DFT results

Cu2BeGeS4 (I-4) by HSE -> calculated band gap 2.20 eV
CaFe2O4-type CaGa<sub>2</sub>O<sub>4</sub> by r2SCAN+rVV10 -> formation energy -2.52 eV per atom
tetragonal TlGaSe<sub>2</sub> (I4/mcm, no. 140) by HSE -> calculated least direct gap 0.93 eV
orthorhombic CaPdIn<sub>4</sub> (Cmcm, no. 63) by r²SCAN -> density 7.11 g/cm³, energy above competing phases 10 meV/atom, cohesive energy 3.16 eV/atom, states at Fermi level 0.32 per eV per atom
orthorhombic BaCuCl<sub>3</sub> (Cmcm, no. 63) by r2SCAN+rVV10 -> bulk modulus 33 GPa
orthorhombic Ca<sub>3</sub>Zr<sub>2</sub>O<sub>7</sub> (Cmc2<sub>1</sub>, no. 36) by r²SCAN -> calculated least direct gap 4.67 eV
orthorhombic CaTh<sub>3</sub>P<sub>4</sub>(201) (Cmmm, no. 65) by r2SCAN+rVV10 -> surface energy 1.00 J/m²
triclinic Zr<sub>3</sub>V<sub>4</sub>Fe<sub>2</sub> (P-1, no. 2) by Meep, on r2SCAN -> wire-grid extinction ratio at 365 nm 35.0 dB, wire-grid transmittance at 365 nm 67 %